crystal & symmetry & case & method & ⁶⁹Ga quadrupole coupling constant [MHz] & integrated spin magnetization in the atom's Voronoi volume [electrons] \\
\hline
wurtzite GaN & P63mc & Co on Ga's site, charge 0, spin 2, about Cs symmetry, nucleus: Ga with 4 N at 1.94 to 1.96 Å, 3.18 Å from the atom with the most spin, mean of 2 alike & r2SCAN on HSE06 geometries & 3.28 & 0.007 \\
beta-Ga2O3 & C2/m & Mn on Ga's site, charge +1, spin 3/2, on the Ga site with 6 O at a mean 2.00 Å, about Cs symmetry, nucleus: Ga with 6 O at 1.92 to 2.13 Å, 3.06 Å from the atom with the most spin, mean of 2 alike & DD-PBE0 on HSE06 geometries & 16.0 & 0.005 \\